crystal & space group & theory & remark & result \\
\hline
monoclinic Cr$_2$IrSe$_5$ & P2$_1$/m, No. 11 & r2SCAN+rVV10 & the magnetic order is undecided & largest local moment 3.01 Bohr magnetons; saturation magnetisation μ_0M_s 0.00 T; magnitude of the spin polarisation P at the Fermi energy 0.00 %; E(lowest non-FM order) − E(FM) -2 meV per magnetic atom \\
monoclinic SiAsS & P2/m, No. 10 & the learned potential PET-MAD, at its own relaxed structure and not DFT's & - & equilibrium volume predicted by a machine-learned interatomic potential 25.69 A^3/atom; MLFF-predicted E$_{form}$ after MLFF relaxation -0.396 eV/atom; energy relative to competing phases from a machine-learning potential at its own optimized geometries 36 meV/atom \\
tetragonal La$_2$W$_2$O$_7$ & I4$_1$/a, No. 88 & r2SCAN+U & - & average volume per atom 13.7 A^3/atom \\
monoclinic KTeCl$_6$ & C2/c, No. 15 & HSE06 & - & calculated bandgap 0.62 eV \\
NiGe4 & I4/mmm & r2SCAN & - & mass density 6.78 g/cm³; energy above the lowest-energy combination of other phases 194 meV/atom; atomization energy per atom 3.95 eV/atom; Fermi-level density of states 0.39 per eV per atom \\
monoclinic ordered Sn$_{0.5}$Ge$_{0.25}$Si$_{0.25}$ & P2$_1$/m, No. 11 & r2SCAN & - & energy above the lowest-energy combination of other phases 34 meV/atom \\
cubic K$_5$Fe$_7$O$_{13}$ & F23, No. 196 & r2SCAN+U & - & mass density 2.89 g/cm³; energy above the lowest-energy combination of other phases 96 meV/atom \\
monoclinic BaLaMnF$_7$ & P2$_1$/c, No. 14 & r2SCAN+U & - & E$_{form}$ -3.94 eV/atom \\